{"formula": "wurtzite GaN", "case": "cadmium atom occupying a gallium lattice site next to a sulfur atom occupying a nitrogen lattice site (CdGa–SN), charge +1, spin 1/2, about C1 symmetry, nucleus: Ga with 4 N at 1.92 to 1.96 Å, 5.21 Å from the atom with the most spin", "xc": "HSE06 hybrid DFT", "remark": "the isotropic part lacks core polarization", "smallest-magnitude principal value of the ⁶⁹Ga hyperfine tensor [MHz]": -21.2, "gallium-69 hyperfine parameter along the principal axis of second-strongest coupling [MHz]": -29.1, "⁶⁹Ga A-tensor eigenvalue of largest magnitude [MHz]": -30.7}
{"formula": "bixbyite In₂O₃", "sg": "Ia-3, No. 206", "case": "gallium atom occupying an indium lattice site next to a molybdenum atom occupying an indium lattice site (GaIn–MoIn), charge +1, spin 1, on the In site with 6 O at a mean 2.18 Å and the In site with 6 O at a mean 2.19 Å, about C1 symmetry, nucleus: Ga with 6 O at 2.00 to 2.24 Å, part of the defect, 3.35 Å from the atom with the most spin", "xc": "HSE06 hybrid DFT", "remark": "the isotropic part lacks core polarization", "smallest-magnitude principal value of the ⁶⁹Ga hyperfine tensor [MHz]": 57.2, "gallium-69 hyperfine parameter along the principal axis of second-strongest coupling [MHz]": 57.4, "⁶⁹Ga A-tensor eigenvalue of largest magnitude [MHz]": 61.1}
{"formula": "monoclinic Ga₂O₃", "case": "zinc atom occupying a gallium lattice site next to lithium in an interstitial position (Zn_Ga–Liᵢ), charge +1, spin 1/2, on the Ga site with 4 O at a mean 1.84 Å, about C1 symmetry, nucleus: Ga with 6 O at 1.92 to 2.08 Å, 2.01 Å from the atom with the most spin", "xc": "HSE06 hybrid DFT", "remark": "the isotropic part lacks core polarization", "smallest-magnitude principal value of the ⁶⁹Ga hyperfine tensor [MHz]": -49.1, "gallium-69 hyperfine parameter along the principal axis of second-strongest coupling [MHz]": -49.5, "⁶⁹Ga A-tensor eigenvalue of largest magnitude [MHz]": -49.9}
{"formula": "zinc-blende GaAs", "sg": "F-43m", "case": "C on As's site next to a vacancy of As, charge -1, spin 1/2, about C1 symmetry, nucleus: Ga with 4 As at 2.45 to 2.46 Å, 4.14 Å from the atom with the most spin", "xc": "HSE06 hybrid DFT", "remark": "this charge is never the stable one; the isotropic part lacks core polarization", "smallest-magnitude principal value of the ⁶⁹Ga hyperfine tensor [MHz]": 140, "gallium-69 hyperfine parameter along the principal axis of second-strongest coupling [MHz]": 143, "⁶⁹Ga A-tensor eigenvalue of largest magnitude [MHz]": 160}
{"formula": "α-Al₂O₃", "case": "fluorine atom occupying an oxygen lattice site next to a gallium atom occupying an aluminum lattice site (FO–GaAl), charge 0, spin 1/2, about C1 symmetry, nucleus: Ga with 5 O at 1.93 to 2.25 Å, part of the defect and with the most spin", "xc": "HSE06 hybrid DFT", "remark": "this charge is never the stable one; the isotropic part lacks core polarization", "smallest-magnitude principal value of the ⁶⁹Ga hyperfine tensor [MHz]": 7415, "gallium-69 hyperfine parameter along the principal axis of second-strongest coupling [MHz]": 7417, "⁶⁹Ga A-tensor eigenvalue of largest magnitude [MHz]": 7579}
{"formula": "monoclinic ZrO₂", "sg": "P2₁/c, No. 14", "case": "fluorine atom occupying an oxygen lattice site next to a gallium atom occupying a zirconium lattice site (FO–GaZr), charge -1, spin 1/2, on the O site with 3 Zr at a mean 2.09 Å, about C1 symmetry, nucleus: Ga with 3 O at 1.92 to 2.07 Å, part of the defect and with the most spin", "xc": "HSE06 hybrid DFT", "remark": "this charge is never the stable one; the isotropic part lacks core polarization", "smallest-magnitude principal value of the ⁶⁹Ga hyperfine tensor [MHz]": 7574, "gallium-69 hyperfine parameter along the principal axis of second-strongest coupling [MHz]": 7575, "⁶⁹Ga A-tensor eigenvalue of largest magnitude [MHz]": 7700}
{"formula": "c-Si", "case": "substitutional gallium next to substitutional tellurium (GaSi–TeSi), charge 0, spin 1/2, about C3v symmetry, nucleus: Ga with 3 Si at 2.37 Å and 1 Te at 2.72 Å, part of the defect, 4.32 Å from the atom with the most spin", "xc": "HSE06 hybrid DFT", "remark": "the cell is far too small for this state; sensitive to the k-mesh; the isotropic part lacks core polarization", "smallest-magnitude principal value of the ⁶⁹Ga hyperfine tensor [MHz]": 14.9, "gallium-69 hyperfine parameter along the principal axis of second-strongest coupling [MHz]": 14.9, "⁶⁹Ga A-tensor eigenvalue of largest magnitude [MHz]": 25.3}
{"formula": "zinc-blende GaP", "case": "tellurium atom occupying a phosphorus lattice site next to hydrogen in an interstitial position (Te_P–Hᵢ), charge +1, spin 1/2, about Cs symmetry, nucleus: Ga with 4 P at 2.34 to 2.38 Å and 1 H at 2.56 Å, 3.92 Å from the atom with the most spin, mean of 2 alike", "xc": "HSE06 hybrid DFT", "remark": "this charge is never the stable one; the isotropic part lacks core polarization", "smallest-magnitude principal value of the ⁶⁹Ga hyperfine tensor [MHz]": 228, "gallium-69 hyperfine parameter along the principal axis of second-strongest coupling [MHz]": 228, "⁶⁹Ga A-tensor eigenvalue of largest magnitude [MHz]": 255}
{"formula": "InGaZnO₄", "sg": "P2/m, No. 10", "case": "manganese atom occupying a gallium lattice site (MnGa), Ga and Zn ordered in rows, charge -1, spin 5/2, about Cs symmetry, nucleus: Ga with 5 O at 1.84 to 2.22 Å, 3.33 Å from the atom with the most spin, mean of 2 alike", "xc": "HSE06 hybrid DFT", "remark": "the isotropic part lacks core polarization", "smallest-magnitude principal value of the ⁶⁹Ga hyperfine tensor [MHz]": 8.03, "gallium-69 hyperfine parameter along the principal axis of second-strongest coupling [MHz]": 8.62, "⁶⁹Ga A-tensor eigenvalue of largest magnitude [MHz]": 9.85}